First-principles data

When ordered Ba0.5Sr0.5Cu2 [#71] is calculated with r2SCAN, the average Bader volume of Ba is 27.1 Å^3, the average Bader volume of Sr is 20.5 Å^3 and the average Bader volume of Cu is 23.0 Å^3. When LiNpNSe [R-3m] is calculated with r2SCAN, the N quadrupolar coupling constant CQ (absolute value) is 0.0083 MHz, the highest ν_NQR(N) is 0.0062 MHz, the EFG tensor eigenvalue Vzz for Se is 4.24 ×10²¹ V/m² and the EFG asymmetry (Se) is 0.00. When KSrCu2Cl6 [#2] is calculated with r2SCAN, the avg. spin mag. moment per Cu (own + induced) is 0.50 μB. When HfNbAs2Te2 [Imm2] is calculated with r2SCAN, the interband part of Im ε(ω) at a photon energy of 0.5 eV is 8.1, the interband part of Im ε(ω) at a photon energy of 0.75 eV is 8.2, the interband part of Im ε(ω) at a photon energy of 1 eV is 10, the interband part of Im ε(ω) at a photon energy of 1.25 eV is 11, the interband part of Im ε(ω) at a photon energy of 1.5 eV is 12 and the interband part of Im ε(ω) at a photon energy of 2 eV is 14.